{"compound": "(010) Al2Cs2P2S surface", "space_group": "#12", "system": "7.9 Å film", "method": "TASK", "calculated E_gap [eV]": 3.07}
{"compound": "Co2PdPtSi2", "space_group": "#99", "method": "optPBE-vdW", "electronic DOS in a window of about ±0.4 eV centered on the Fermi energy [states/eV per atom]": 0.889}
{"compound": "BaTiF5", "space_group": "C2/c", "method": "DFT-r2SCAN", "maximum spin magnetic moment on a single atom [μ_B]": 0.759}
{"compound": "CrFe3Sb4", "space_group": "P-3m1", "system": "(10-10) surface, 10.2 Å film", "method": "DFT-PBEsol", "electronic DOS in a window of about ±0.2 eV centered on the Fermi energy [states/eV per atom]": 1.062, "spin polarisation in the vicinity of the Fermi level [%]": -42.34, "maximum spin magnetic moment on a single atom [μ_B]": 2.954}
{"compound": "AgIrRu6", "space_group": "#123", "system": "neutral oxygen interstitial defect, 32-atom cell", "method": "DFT-PBEsol", "electronic DOS in a window of about ±0.4 eV centered on the Fermi energy [states/eV per atom]": 1.077}
{"compound": "PtPd2Ge4", "space_group": "R-3m", "method": "HSE03", "electronic DOS in a window of about ±0.2 eV centered on the Fermi energy [states/eV per atom]": 0.314}
{"compound": "Hf3TiP4", "space_group": "P3m1", "method": "DFT-r2SCAN", "calculated E_gap [eV]": 0.00}
{"compound": "Ba2CuGa3Al4", "space_group": "C222", "system": "Si substituting for Ga (5-fold site), 1 in 9", "method": "DFT-r2SCAN", "electronic DOS in a window of about ±0.4 eV centered on the Fermi energy [states/eV per atom]": 0.325}
{"compound": "(110) Ag5Zr3 surface", "space_group": "#123", "system": "11.8 Å film", "method": "DFT-r2SCAN", "mean distance to the closest neighbouring atom [Å]": 2.875, "separation of the film's two opposite outermost atomic planes [Å]": 9.582, "smallest interatomic separation [Å]": 2.823}
{"compound": "Cd5MgSe2Te4", "space_group": "#156", "system": "neutral selenium monovacancy (site 2 of 2), 36-atom cell, from the pure elements", "method": "DFT-r2SCAN", "E_form [eV]": 3.17}
{"compound": "CaPd4Al6", "space_group": "P-6m2", "method": "DFT-r2SCAN", "electronic DOS in a window of about ±0.4 eV centered on the Fermi energy [states/eV per atom]": 0.327}
{"compound": "Ga2Al2PAs3", "space_group": "Pmm2", "method": "GAM", "E_form [eV/atom]": -0.09}
{"compound": "(100) Au2CuIn surface", "space_group": "#139", "system": "8.3 Å film", "method": "BEEF-vdW", "calculated E_gap [eV]": 0.00}
{"compound": "AlGa3Mg2O8", "space_group": "#12", "system": "neutral oxygen monovacancy (next to 1 Al, 1 Ga and 2 Mg), 28-atom cell", "method": "HISS", "calculated maximum gap around the Fermi energy [eV]": 3.544, "calculated E_gap (HOMO-LUMO) [eV]": 3.544}
{"compound": "SrPb2Te2Se", "space_group": "C2/m", "method": "DFT (LDA)", "remark": "doubtful: it includes the strain energy of another functional's geometry", "excess enthalpy over a mechanical mixture of P-3m1 SrPb2Te3 and P-3m1 SrPb2Se3 [meV atom⁻¹]": 5.599}
{"compound": "Fe6BSi2", "space_group": "P31m", "system": "neutral Si-on-Fe antisite (14-fold site), 27-atom cell, from the pure elements", "method": "MACE-MPA-0 (machine-learned potential)", "E_form [eV]": 0.27}
{"compound": "Al6N4PSb", "space_group": "#8", "method": "DFT-PBEsol", "remark": "doubtful: it relaxed to a cell whose proportions differ from the given one's by over 8%", "electronic DOS in a window of about ±0.4 eV centered on the Fermi energy [states/eV per atom]": 0.122}
{"compound": "Ag2AsBa2Sb", "space_group": "#187", "system": "neutral arsenic monovacancy, 24-atom cell", "method": "DFT-PBEsol", "remark": "doubtful", "total magnetic moment per cell [μ_B]": 0.489, "maximum spin magnetic moment on a single atom [μ_B]": 0.017}
{"compound": "TaNbMo2C2", "space_group": "P3m1", "system": "neutral C vacancy (next to 3 Mo and 3 Ta), 24-atom cell, from the pure elements", "method": "DFT (LDA)", "remark": "doubtful: it includes the strain energy of another functional's geometry", "E_form [eV]": 2.73}
{"compound": "NaLa2RuO6", "space_group": "P21/c", "system": "Ba substituting for La, 1 in 8", "method": "DFT-r2SCAN", "remark": "not the ground state", "total magnetic moment per cell [μ_B]": 11, "maximum spin magnetic moment on a single atom [μ_B]": 1.681}
{"compound": "(100) Al3V5 surface", "space_group": "#139", "system": "5.5 Å film", "method": "r2SCAN+D3(BJ)-ATM", "electronic DOS in a window of about ±0.2 eV centered on the Fermi energy [states/eV per atom]": 0.874}
{"compound": "Ag2GeTe4Zn", "space_group": "#82", "system": "germanium-site gallium, 1 in 4", "method": "DFT-r2SCAN", "energy of substitution [eV]": -0.57}
{"compound": "IrLi8O6", "space_group": "#148", "system": "oxygen-site phosphorus, 16.7% P", "method": "TASK", "electronic DOS in a window of about ±0.4 eV centered on the Fermi energy [states/eV per atom]": 0.098, "spin polarisation in the vicinity of the Fermi level [%]": -14.76, "total magnetic moment per cell [μ_B]": 2, "maximum spin magnetic moment on a single atom [μ_B]": 0.616}
{"compound": "(110) Pd3RhSc4 surface", "space_group": "#123", "system": "6.8 Å film", "method": "DFT (LDA)", "remark": "doubtful: it includes the strain energy of another functional's geometry", "γ_surf [J m⁻²]": 1.64}
{"compound": "CuGa4Ir3Sr2", "space_group": "#115", "method": "r2SCAN+SOC", "remark": "doubtful: it includes the strain energy of another functional's geometry", "E_form [eV/atom]": -0.53}
{"compound": "(11-20) BiCaI6K surface", "space_group": "#149", "system": "7.9 Å film", "method": "DFT-PBEsol", "γ_surf [J m⁻²]": 0.17}
{"compound": "C3Hf8N2", "space_group": "#12", "system": "neutral carbon monovacancy (site 2 of 2), 26-atom cell, from the pure elements", "method": "PET-OMAD-S (machine-learned potential)", "E_form [eV]": 2.72}
{"compound": "(010) Cd3Mg2Se2Te3 surface", "space_group": "#8", "system": "8.9 Å film", "method": "DFT-HSE06", "γ_surf [J m⁻²]": 0.30}
{"compound": "C8NbSi7", "space_group": "#115", "method": "GFN1-xTB (tight binding)", "electronic DOS in a window of about ±0.4 eV centered on the Fermi energy [states/eV per atom]": 0.331}
{"compound": "In3Ga5P2As6", "space_group": "P1", "system": "neutral Cu interstitial, 32-atom cell, from the pure elements", "method": "mBEEF", "remark": "doubtful: it includes the strain energy of another functional's geometry", "E_form [eV]": 1.82}
{"compound": "Al2Mo3Ti3", "space_group": "#155", "system": "neutral titanium-on-aluminum antisite, 32-atom cell", "method": "DFT-PBEsol", "electronic DOS in a window of about ±0.4 eV centered on the Fermi energy [states/eV per atom]": 1.085}
{"compound": "Hg2Zn2STe3", "space_group": "Cm", "system": "(010) surface, 10.8 Å film", "method": "DFT-r2SCAN", "valence band maximum below the vacuum level [eV]": 5.43}